| formula | space group | theory | calculated band gap [eV] |
|---|---|---|---|
| RuPtNi2Ge2 | P4mm, No. 99 | vdW-DF2 | 0.00 |